First-principles data

DFT (PBEsol) gives BaSr2Ti3O9 (P4/mmm) ((100) biaxial strain, ε = +1%) a theoretical smallest direct gap of 2.044 eV. GW (G0W0@r2SCAN) predicts that Hf2TeOH2Br2 (Pm) has a theoretical smallest direct gap of 2.466 eV and a median energy of the optical transitions of 6.764 eV. DFT (PBEsol) gives TiNbPt14 (P-1) a formation energy of -0.43 eV per atom. DFT (PBEsol) gives ordered Ge2.5Si2.5C (Cm) a density of states within about 0.4 eV of the Fermi level of 0.180 states/eV per atom. DFT-LDA gives AsSe2 (R-3m) a density of states within about 0.2 eV of the Fermi level of 0.543 states/eV per atom. DFT (PBEsol) predicts that Ca3Fe2O6 (R-3c) has a density of states within about 0.4 eV of the Fermi level of 0.373 states/eV per atom, a spin polarisation near the Fermi level of -82.09 % and a largest spin moment on one atom of 3.730 μB. PET-OMat-S (machine-learned potential) gives ordered HfCuGe0.5Si0.5Sb (P-4m2) a volume of 18.4 Å³ per atom. rVV10 predicts that C4H6O2S2 (P-1) has a hole mass (harmonic mean over directions) of 6.550 m_e. DFT (PBEsol) gives ordered RhAl0.625Ga0.375 (R3) a formation energy of -0.82 eV per atom. DFT-LDA predicts that Sn4S2OSe3Te2 (Pm) ((001) biaxial strain, ε = +1.6%) has a density of states within about 0.4 eV of the Fermi level of 0.239 states/eV per atom. B3LYP predicts that PbCd3SeTe3 (Pmm2) ((001) biaxial strain, ε = +1%) has a theoretical smallest direct gap of 2.553 eV. LAK gives Bi2YS4Cl (C2/m) (cell parameters taken from Bi2InS4Cl) a hole mass (harmonic mean over directions) of 0.820 m_e. DFT (r2SCAN) predicts that IrGa (Pnma) has a reflectance at 589 nm of 52.64 %, a refractive index at 589 nm of 3.416, an extinction coefficient at 589 nm of 3.058, a refractive index at 193 nm of 2.475 and an extinction coefficient at 193 nm of 2.144. SOGGA11-X predicts that ordered Y3Sc0.5In0.5N4 (P2/m) has a theoretical band gap of 3.18 eV. DFT (r2SCAN) gives Ni2Cu4SnBi7 (Pm) a volume of 22.3 Å³ per atom. MACE-MPA-0 (machine-learned potential) predicts that Sr2TaO4 (I4/mmm) has a volume of 14.8 Å³ per atom. B1WC gives BaGa2PbO6 (R-3) a theoretical smallest direct gap of 3.922 eV. DFT (PBEsol) gives D022 TaPd3 (I4/mmm) (+1% biaxial strain in the (110) plane) a density of states within about 0.2 eV of the Fermi level of 0.359 states/eV per atom, a mean Fermi velocity of 5.250 10⁵ m/s, an energy relative to the unstrained cell of 3.883 meV/atom and a mean in-plane stress, positive in tension of 4.293 GPa. GFN1-xTB (tight binding) predicts that ordered GaP0.5As0.25Sb0.25 (P3m1) has a bulk modulus of 62 GPa. DFT-LDA gives La3Ni2S6 (I4/mmm) (remark: doubtful: it includes the strain energy of another functional's geometry) a formation energy of -1.59 eV per atom. PBEsol+DMFT predicts that Mn3NbZn8 (P3m1) (at 10 GPa) has a largest lasting moment of a d shell in the paramagnet of 3.203 μB and a largest instantaneous moment of a d shell of 3.394 μB. r2SCAN+rVV10 predicts that SnCl3F3Si (C2/m) has a formation energy of -1.82 eV per atom. DFT-LDA predicts that Al5GaP5As (Pmm2) (shear strain of +2.25% between the [001] and [010] directions) has an electron effective mass of 0.32 electron masses. hybrid DFT (HSE06) gives WAl4 (I4/m) a density of states within about 0.2 eV of the Fermi level of 0.378 states/eV per atom.